Simulation summary

At the DFT (r2SCAN) level, a Ga atom (bonded to 5 O and 1 H; to 4 O without the defect; 1.81 Å from the defect) at interstitial H (charge -1; as H on metal; nearest metals Zn at 1.6 Å, Ga at 1.8 Å, Ga at 2.6 Å, Ga at 3.2 Å and In at 3.2 Å) in amorphous oxide with a metal composition of In:Ga:Zn = 1:2:1 (remark: such values missed their lab check; a learned potential made the glass; usually not the lowest form at this charge; includes a lasting rearrangement of the glass; the sign means little, as η is near 1) shows a NQCC C_Q for Ga-71 of 11.2 MHz and an EFG tensor asymmetry of 0.96.
At the r²SCAN+rVV10 level, a surface O atom (bonded to 2 Al, and to B of the adsorbate; 0.3 Å above the adsorbate-free surface's top heavy atom) beside the adsorbed product of the step BCl3 → BCl2* + Cl* on clean α-Al2O3(0001) surface (0.73 nm⁻² coverage) (remark: the product may have lower forms) shows a distance from O to its nearest bonded Al neighbour of 1.84 Å, a longest O–Al bond length of 2.08 Å and a length of the O-B bond to the adsorbed species of 1.33 Å.
According to r²SCAN+rVV10, the reaction Mg* + Cl* + CH3SH(g) → Mg(SCH3)* + HCl(g) at a top Mg atom (originally bonded to 5 Cl) on MgCl2(10-14) (1.56 nm² cell) (remark: not checked against measurements) has a ligand uptake energy (negative = exothermic) of 0.63 eV.
At the HSE06 on r²SCAN geometries level, an In atom (bonded to 6 O at 2.08 to 2.40 Å) in amorphous InZnO_x (In/Zn = 5/1) (undefected host, quenched structure no. 3) (remark: such values missed their lab check, which had only other elements; a learned potential made the glass) shows a ¹¹⁵In C_Q of -281 MHz.
At the hybrid DFT (HSE06) level, F on O's site next to La on Hf's site in monoclinic HfO2 [P21/c] (charge +1, spin 1/2, on the O site with 3 Hf at a mean 2.08 Å, about C1 symmetry, nucleus: O with 1 O at 2.09 Å and 4 Hf at 2.21 to 2.46 Å, 2.09 Å from the atom with the most spin) shows an isotropic part of the ¹⁷O hyperfine tensor of -73.8 MHz, a ¹⁷O dipolar hyperfine coupling T (A∥ = a_iso + 2T) of -73.7 MHz, a ¹⁷O quadrupolar coupling constant CQ of -7.13 MHz, an asymmetry parameter of the electric-field-gradient (EFG) tensor of 0.04, a net spin within the atom's Voronoi cell of 0.452 electrons and a s contribution to the site's PAW-sphere spin magnetisation of 0.012 electrons.
At the HSE06 at r²SCAN's lattice level, a Mg–H defect pair (Mg_Al–H_i) in w-AlN (charge 0, Cs symmetry, local vibrational mode: the 3rd highest of 3, a bend or wag of H across its bond to N) shows a vibrational frequency in the harmonic approximation of 1016 cm-1.
According to DFT (r2SCAN), the recoil ejection of S from the surface of initially clean Mo(110) with 4.8 S atoms added per nm² (outermost surface S, 3-fold coordinated to Mo, kicked straight out along the normal, lateral cell area 0.84 nm², 0 K) (remark: this method missed its lab check on differences between elements' cohesive energies) has a ΔE for removal of neutral S to infinity (all atoms frozen) of 5.85 eV.
At the hybrid DFT (HSE06) level, a C–Ge defect pair (C_Si–Ge_Si) in quartz (SiO2) [P3_221] (total magnetic moment 0 μB for q = 0 and 1 μB for q = -1) (remark: one charge is never the lowest (negative U); such values missed their lab check) shows a relaxation energy in charge state 0, from the equilibrium geometry of charge state -1 of 2.63 eV.